DFT results

compound; system; functional; remark; result
gaseous SnCl2⁻; doublet, anion of: tin dichloride; ωB97X-D3(BJ); -; "distance between the central Sn atom and a coordinating Cl atom 2.481 Å; Cl–Sn–Cl angle 97 degrees"
reaction Ru(CH3C(CH2)CHC(CH2)CH2)(EtCp)* → Ru(EtCp)* + CH3C(CH2)CHC(CH2)CH2* on Ru(10-15); -; rev-vdW-DF2; this method puts whole depositions too far uphill; energy change of the surface reaction, each species adsorbed on its own -1.20 eV